Calculated properties

Q: What does r²SCAN give for an O vacancy with added NH near the interface of HfO2/SiO2 on Si(001) (0.1 Å into the amorphous SiO2 from interface 1, the upper (001) face of Si against SiO2) (remark: one site in one model; this method missed its lab check)?
A: The N-H bond length, charge state 0 is 1.017 Å, the harmonic N–H stretching wavenumber in charge state 0 is 3493 cm⁻¹, the N-H stretching-mode wavenumber including anharmonicity, charge state 0 is 3348 cm⁻¹, the harmonic ω(N-D) at charge state 0 is 2553 cm⁻¹ and the anharmonic stretch wavenumber of the N-D bond, charge 0 is 2474 cm⁻¹.